With r2SCAN, we obtain for monoclinic SnZnCu2Se3Te (space group Cm, No. 8) (+1.2% biaxial strain in the (001) plane) a V/N of 24.7 Å³ per atom.